compound	system	theory	remark	initial-state Si 2p binding-energy shift from the perfect crystal (mean over 2 atoms 3.9 Å from the defect's centre) [eV]	initial-state Si 2p binding-energy shift from the perfect crystal (one atom 4.0 Å from the defect's centre, the lower in value of 2 sorts there) [eV]	initial-state Si 2p binding-energy shift from the perfect crystal (mean over 2 atoms 4.0 Å from the defect's centre, the higher in value of 2 sorts there) [eV]	initial-state Si 2p binding-energy shift from the perfect crystal (one atom 4.1 Å from the defect's centre) [eV]
Si	rhodium on a lattice site, q = -1	DFT-r2SCAN	such values missed their lab check; one k-point can split like atoms by about 0.3 eV; the frozen core may make Si's shifts 10 to 20% too large	-0.30	-0.50	-0.37	-0.50